First-principles data

| formula | space group | case | method | remark | result |
|---|---|---|---|---|---|
| orthorhombic NbSi2Ti | Immm | Hf-for-Nb substitution (HfNb), 1 in 8 | DFT (PBE) | - | density of states within about 0.4 eV of the Fermi level 0.542 states/eV per atom |
| trigonal CGeSi4 | P3m1 | - | DFT (r2SCAN) | - | density of states within about 0.4 eV of the Fermi level 0.100 states/eV per atom |
| tetragonal AlCuTi2 | P4/mmm | neutral Cu-on-Al antisite defect (CuAl), 32-atom cell | DFT (PBEsol) | - | density of states within about 0.4 eV of the Fermi level 1.052 states/eV per atom |
| rhombohedral Al2NbRu4Ti | R-3m | - | DFT (PBE) | doubtful | density of states within about 0.4 eV of the Fermi level 0.466 states/eV per atom |
| monoclinic SeTaTe3W | Pm | - | DFT (r2SCAN) | - | density of states within about 0.4 eV of the Fermi level 0.386 states/eV per atom |
| monoclinic Ag3Cu4Ni | Cm | - | r2SCAN+rVV10 | - | density of states within about 0.4 eV of the Fermi level 0.415 states/eV per atom |
| orthorhombic ordered In0.75Ga0.25Te0.75Se0.25 | Immm | - | DFT (r2SCAN) | - | density of states within about 0.4 eV of the Fermi level 0.384 states/eV per atom |
| rhombohedral CuGaInO4 | R3m | neutral In vacancy defect (VIn), 28-atom cell | DFT (PBEsol) | - | density of states within about 0.4 eV of the Fermi level 0.458 states/eV per atom; spin polarisation near the Fermi level 10.23 %; net spin moment of the cell 2.666 μB; largest spin moment on one atom 0.506 μB |
| tetragonal CsO2 | I4/mmm | N-for-O substitution (NO), under -2% of biaxial strain in the (001) plane, 1 in 16 | BLYP | - | density of states within about 0.4 eV of the Fermi level 1.301 states/eV per atom |
| CoPdNi | P3m1 | Ag substituting for Ni, 25% Ag | DFT (r2SCAN) | - | density of states within about 0.4 eV of the Fermi level 0.933 states/eV per atom; spin polarisation near the Fermi level -69.60 %; net spin moment of the cell 11.14 μB; largest spin moment on one atom 2.066 μB |
| tetragonal As3Hf2Si | P-4m2 | Zr-for-Hf substitution (ZrHf), 25% Zr | DFT (r2SCAN) | - | density of states within about 0.4 eV of the Fermi level 0.283 states/eV per atom |
| monoclinic Ge2Ni2PdPtSi2 | Pm | - | DFT (PBEsol) | - | density of states within about 0.4 eV of the Fermi level 0.269 states/eV per atom; energy of mixing from PtPdNi2Si4 and PtPdNi2Ge4 in the Pm structure 24.06 meV/atom |
| tetragonal Cd2Rh | P4/mmm | under -0.8% of biaxial strain in the (001) plane | DFT (LDA) | - | density of states within about 0.4 eV of the Fermi level 0.368 states/eV per atom |
| orthorhombic ordered Hf0.5Ti1.5N | Amm2 | - | DFT (r2SCAN) | - | density of states within about 0.4 eV of the Fermi level 0.459 states/eV per atom |
| orthorhombic ordered RuCl0.5Br2.5 | Amm2 | S-for-Br substitution (SBr) (site 3 of 3), 5% S | PBE+D3(BJ) | - | density of states within about 0.4 eV of the Fermi level 0.642 states/eV per atom |
| rhombohedral In3O6Ti | R3 | - | DFT (PBEsol) | doubtful | density of states within about 0.4 eV of the Fermi level 0.280 states/eV per atom; spin polarisation near the Fermi level 34.67 % |
| trigonal CN2Ti3 | P-3m1 | - | revPBE | - | density of states within about 0.4 eV of the Fermi level 0.380 states/eV per atom |
| trigonal ordered Ga0.5Al2.5N2As | P3m1 | - | PBE+D3(BJ) | - | density of states within about 0.4 eV of the Fermi level 0.124 states/eV per atom |
| orthorhombic C2Ti3W | Ima2 | neutral Ti-on-W antisite defect (TiW), 24-atom cell | r2SCAN+SOC | - | density of states within about 0.4 eV of the Fermi level 0.594 states/eV per atom |
| trigonal AsIRh | P3m1 | Ge-for-As substitution (GeAs), 1 in 9 | rev-vdW-DF2 | - | density of states within about 0.4 eV of the Fermi level 0.446 states/eV per atom |
| tetragonal C2TaZr | P4/mmm | under -1.6% of biaxial strain in the (001) plane | DFT (PBE) | - | density of states within about 0.4 eV of the Fermi level 0.251 states/eV per atom |
| CdPd7Si4 | Cm | far pair | SCAN | doubtful: the cells may differ in a second way, such as a distortion that only some of them made, so their differences needn't come from the stated change | density of states within about 0.4 eV of the Fermi level 0.296 states/eV per atom |
| hexagonal OsPZr | P-62m | Ta-for-Zr substitution (TaZr), 16.7% Ta | DFT (r2SCAN) | - | density of states within about 0.4 eV of the Fermi level 0.400 states/eV per atom |
| NiAl7 | P-1 | neutral Al-on-Ni antisite, 32-atom cell | DFT (PBE) | - | density of states within about 0.4 eV of the Fermi level 0.410 states/eV per atom |